Calculated properties

Q: What does r2SCAN+D4 give for MgSiAs2 (Pna21)?
A: The harmonic mean of the directional hole effective masses is 0.341 m₀.